Calculated properties

## orthorhombic KMgPO<sub>4</sub>·H<sub>2</sub>O [Pmn2<sub>1</sub>], (010) surface, terminated by K over O, from the bulk band edges
r2SCAN results
ionization potential (IP): 5.16 eV

## rhombohedral VSc<sub>3</sub>O<sub>6</sub> [R-3], (10-11) surface, terminated by half a layer of V over O, from the bulk band edges
HSE06 results
ionization potential (IP): 5.35 eV

## orthorhombic K<sub>2</sub>SrCu(NO<sub>2</sub>)<sub>6</sub> (potassium strontium hexanitrocuprate(II)) [Fmmm], (010) surface, terminated by N over K<sub>2</sub>O<sub>4</sub>, from the bulk band edges
HSE06 results
ionization potential (IP): 6.33 eV

## monoclinic YPO<sub>4</sub> (yttrium orthophosphate) [P2<sub>1</sub>/c], (010) surface, terminated by half a layer of O over O, from the bulk band edges
HSE06 results
ionization potential (IP): 8.60 eV

## hexagonal AgCuSr<sub>2</sub>As<sub>2</sub> [P-6m2], (0001) surface, terminated by half a layer of Sr over AgAs, from the bulk band edges
r2SCAN results
remark: The ionisation energy lies outside the usual range, so it may be wrong
ionization potential (IP): 1.49 eV

## rhombohedral LaCrO<sub>3</sub> (lanthanum chromium oxide) [R-3c], (10-14) surface, terminated by O over LaCrO, from the bulk band edges
HSE06 results
ionization potential (IP): 6.33 eV

## α-sodium tetrathiophosphate, (101) surface, terminated by half a layer of Na over Na, from the bulk band edges
r2SCAN results
ionization potential (IP): 4.47 eV

## triclinic C<sub>24</sub>H<sub>22</sub>Na<sub>2</sub>O<sub>12</sub>P<sub>4</sub> [P-1], (001) surface, terminated by Na over O, from the bulk band edges
HSE06 results
ionization potential (IP): 6.11 eV

## trigonal Ca<sub>3</sub>As<sub>2</sub> (tricalcium diarsenide) [P-3m1], (10-10) surface, terminated by half a layer of Ca over CaAs, from the bulk band edges
HSE06 results
ionization potential (IP): 3.37 eV

## monoclinic ScY<sub>7</sub>O<sub>12</sub> [C2/c], (001) surface, terminated by Y over Y<sub>2</sub>O<sub>6</sub>, from the bulk band edges
r2SCAN results
ionization potential (IP): 4.94 eV

## triclinic C10H8CdClN3O2 [P-1], (010) face, top layer Cl, then 2 H, from the bulk band edges
HSE06 results
ionization potential (IP): 7.11 eV

## trigonal VMg<sub>2</sub>O<sub>3</sub> [P-3m1], (10-12) surface, terminated by VMg2O3 over VMg2O3, from the bulk band edges
r²SCAN+U results
ionization potential (IP): 2.20 eV

## AlVO4 [C2/m], (001) surface, ending in 2 O over Al, from the bulk band edges
HSE06 results
ionization potential (IP): 8.32 eV

## rhombohedral Ru<sub>3</sub>Zr<sub>2</sub>Sb<sub>2</sub> [R3m], (01-12) surface, terminated by 2 Sb over 2 Ru, from the bulk band edges
r2SCAN results
ionization potential (IP): 4.68 eV

## orthorhombic ZnCdMg<sub>14</sub>O<sub>16</sub> [Pmmm], (001) surface, terminated by Mg<sub>2</sub>CdZnO<sub>4</sub> over Mg<sub>4</sub>O<sub>4</sub>, from the bulk band edges
r2SCAN results
ionization potential (IP): 3.82 eV

## monoclinic MgCu<sub>2</sub>SiSeS<sub>3</sub> [Cm], (11-2) surface, terminated by Se over Si, from the bulk band edges
r2SCAN results
ionization potential (IP): 5.50 eV